At the LAK on r²SCAN geometries level, an O atom (bonded to 2 In, 1 Ga and 1 Zn; to 2 In and 1 Ga without the defect; 3.92 Å from the defect) at interstitial H (charge -1; as a hydroxyl; nearest metals Zn at 2.3 Å, Zn at 2.6 Å, Zn at 2.6 Å, In at 2.7 Å and Zn at 2.9 Å) in amorphous InGaZnO4 (cooled at 3 K/ps) (remark: such values missed their lab check; a learned potential made the glass; metals trap two of the electrons, and in HSE06 such forms are almost never as stable as charge +1; includes a lasting rearrangement of the glass) shows a ¹⁷O C_Q of 2.74 MHz.